DFT results

crystal  case  functional  remark  desorption energy of the etch product [eV]
fluorinated wurtzite ZnO(10-10) with 11.9 F/nm²  reaction Zn(CH3COO)* + F* → Zn vacancy + ZnF(CH3COO)(g) at a top Zn atom (originally bonded to 4 F and 1 O), in-plane supercell area: 1.34 nm2  RPBE//r2SCAN+rVV10  not checked against measurements; the surface is metastable, as it has a lower form  0.94
F-covered monoclinic HfO2(-111), 18.3 F atoms/nm²  reaction Hf(CH3COO)* + 3 F* → Hf vacancy + HfF3(CH3COO)(g) at a top Hf atom (originally bonded to already come out onto the surface, 6.3 Å from its site, and has 6 F), rebuilt surface, 1.31 nm² simulation cell  RPBE//r2SCAN+rVV10  not checked against measurements; a state may be metastable; the surface has many rebuilt forms, and lower ones may exist; the surface is metastable, as it has a lower form  0.25
F-terminated α-Al2O3(0001) (15.3 F/nm²)  reaction AlCl3* → Al vacancy + AlCl3(g) at a top Al atom (originally bonded to 3 O and 3 F), in-plane supercell area: 1.37 nm2  r2SCAN+rVV10  not checked against measurements; a state may be metastable  1.60
α-AlF3 (11-20)  reaction Al* + 3 F* → Al vacancy + AlF3(g) at a top Al atom (originally bonded to 5 F), in-plane supercell area: 1.39 nm2  HSE06-D3(BJ)//r2SCAN+rVV10  not checked against measurements  3.91
ZnF2(110) with one added ZnF2 unit  reaction Zn(hfac)2* → Zn(hfac)2(g) at the added Zn atom (originally bonded to 5 F), 1.65 nm² cell  rev-vdW-DF2//r2SCAN+rVV10  not checked against measurements; a structure isn't fully relaxed  1.78
F-covered monoclinic HfO2(-111), 18.3 F atoms/nm²  reaction Hf(acac)4* → Hf vacancy + Hf(acac)4(g) at a top Hf atom (originally bonded to already come out onto the surface, 6.3 Å from its site, and has 6 F), rebuilt surface, 1.31 nm² simulation cell  ωB97M-V//r2SCAN+rVV10  not checked against measurements; a state may be metastable; crowded by its periodic images; the surface has many rebuilt forms, and lower ones may exist; the surface is metastable, as it has a lower form  4.26
NiCl2 (10-14) surface  reaction Ni(NH3)2* + 2 Cl* → Ni vacancy + NiCl2(NH3)2(g) at a top Ni atom (originally bonded to 5 Cl), in-plane supercell area: 1.44 nm2  rev-vdW-DF2//r2SCAN+rVV10  not checked against measurements; another spin state is close in energy  1.95
HfF4(100) with an extra HfF4 formula unit  reaction Hf(C2H5)* + 3 F* → HfF3(C2H5)(g) at the added Hf atom (originally bonded to 6 F), in-plane supercell area: 1.52 nm2  ωB97M-V//r2SCAN+rVV10  not checked against measurements  2.10